Computed values

Calculations on a (1 1 0) slab of orthorhombic Sc3Hf4Zr4 in Immm (7.7 Å thick film) with r2SCAN yield a surface energy of 1.6 J/m². With PBEsol, we obtain for a (1 1 0) slab of cubic LiMoOsAl in F-43m (10.6 Å thick film) a surface energy of 2.5 J/m². With WC, we obtain for a (0 0 1) slab of tetragonal FeAl3 in P4_2/mnm (12.6 Å thick film) (remark: doubtful: it includes the strain energy of another functional's geometry) a surface energy of 2.3 J/m². Calculations on a (1 0 0) slab of tetragonal LaAg2Al2 in P4/nmm (11.0 Å thick film) with GAM (remark: doubtful: it includes the strain energy of another functional's geometry) yield a surface energy of 1.1 J/m². Calculations on the (100) surface of LaNiCuAl2 in P4/nmm (6.3 Å film) with HSE06 (remark: doubtful: it includes the strain energy of another functional's geometry) yield a surface energy of 1.3 J/m². Calculations on the (001) surface of SrPS4 in P-1 (14.9 Å film) with PET-MAD-S 1.6 (machine-learned potential) yield a surface energy of 0.2 J/m². Calculations on a (1 0 0) slab of tetragonal Heusler Rh2CoSb (7.9 Å thick film) with PET-OMat-S (machine-learned potential) yield a surface energy of 1.6 J/m². Calculations on the (010) surface of Ta5Rh in Cmmm (6.8 Å film) with r2SCAN yield a surface energy of 3.0 J/m². With PBEsol, we obtain for a (1 0 0) slab of monoclinic ZrPd6Au2 in C2/m (8.4 Å thick film) a surface energy of 1.8 J/m². With r2SCAN, we obtain for the (100) surface of Fe7Ni3 in C2/m (18.8 Å film) (remark: doubtful: it includes the strain energy of another functional's geometry) a surface energy of 2.4 J/m². Calculations on the (100) surface of MgRu2Sn2 in P4/mbm (3.7 Å film) with TM (remark: doubtful: it includes the strain energy of another functional's geometry) yield a surface energy of 2.0 J/m². Calculations on a (1 1 0) slab of cubic SrLaCoH6 in F-43m (5.1 Å thick film) with r2SCAN (remark: doubtful: it includes the strain energy of another functional's geometry) yield a surface energy of 0.8 J/m². Calculations on a (1 0 0) slab of tetragonal YTi2Ir2 in I4/mmm (8.4 Å thick film) with LDA (remark: doubtful: it includes the strain energy of another functional's geometry) yield a surface energy of 2.0 J/m². Calculations on the (11-20) surface of CdHg3Se2Te2 in R3m (4.5 Å film) with MACE-MPA-0 (machine-learned potential) yield a surface energy of 0.1 J/m². With r2SCAN, we obtain for a (11-20) slab of rhombohedral Na5HCl4 in R-3m (7.8 Å thick film) a surface energy of 0.4 J/m². With HSE06, we obtain for a (1 0 1) slab of tetragonal Ca3Ga2O6 in I4/mmm (3.7 Å thick film) a surface energy of 0.8 J/m². Calculations on a (11-20) slab of hexagonal ordered MnCoSi0.5Ge0.5 in P-6m2 (4.0 Å thick film) with vdW-DF2 (remark: doubtful: it includes the strain energy of another functional's geometry) yield a surface energy of 1.1 J/m². With PET-OMat-S (machine-learned potential), we obtain for a (1 0 1) slab of tetragonal Ti4IrRh in P4/mmm (11.6 Å thick film) a surface energy of 2.1 J/m². With HSE06, we obtain for a (1 1 0) slab of tetragonal Hf5CoZn4 in P4/mmm (6.8 Å thick film) (remark: doubtful: it includes the strain energy of another functional's geometry) a surface energy of 1.8 J/m². Calculations on a (1 1 0) slab of tetragonal VFe4Pt5 in P4/mmm (7.6 Å thick film) with SevenNet-l3i5 (machine-learned potential) yield a surface energy of 2.2 J/m². With r2SCAN+D3(BJ)+SOC, we obtain for the (100) surface of SrCu3Ge2 in C2/m (21.3 Å film) (remark: doubtful: it includes the strain energy of another functional's geometry) a surface energy of 1.3 J/m². With r2SCAN, we obtain for a (1 1 1) slab of L12 UIr3 (9.2 Å thick film) a surface energy of 2.2 J/m². Calculations on a (0 0 1) slab of tetragonal AgAl8 in I4/mmm (8.0 Å thick film) with PET-OMAD-S (machine-learned potential) yield a surface energy of 1.0 J/m². Calculations on the (11-20) surface of Zr2Nb2CN3 in R3m (6.4 Å film) with HSE06 (remark: doubtful: it includes the strain energy of another functional's geometry) yield a surface energy of 2.8 J/m². Calculations on a (1 0 0) slab of monoclinic ordered Rb0.5K0.5SbS2 in C2 (15.2 Å thick film) with r2SCAN+D3(BJ) yield a surface energy of 0.3 J/m². Calculations on a (1 0 0) slab of tetragonal Y4Ga2O in I4/mmm (9.0 Å thick film) with BEEF-vdW (remark: doubtful: it includes the strain energy of another functional's geometry) yield a surface energy of 1.1 J/m². Calculations on a (10-10) slab of hexagonal SrLa2Cu6 in P6/mmm (12.8 Å thick film) with AM05 (remark: doubtful: it includes the strain energy of another functional's geometry) yield a surface energy of 1.4 J/m². With PBEsol, we obtain for the (010) surface of Al5P3As2 in Cm (7.8 Å film) a surface energy of 0.9 J/m². Calculations on the (101) surface of TiNi3Zn2 in P4/mmm (10.5 Å film) with PBEsol yield a surface energy of 2.2 J/m². Calculations on the (100) surface of TaNb5W2 in I4/mmm (11.4 Å film) with r2SCAN+SOC (remark: doubtful: it includes the strain energy of another functional's geometry) yield a surface energy of 2.5 J/m². Calculations on the (11-20) surface of Pd2Cu7 in P-31m (6.8 Å film) with MEAM (force field) yield a surface energy of 1.4 J/m². With HSE06, we obtain for the (0001) surface of WCuAl in P3112 (6.4 Å film) (remark: doubtful: it includes the strain energy of another functional's geometry) a surface energy of 1.8 J/m².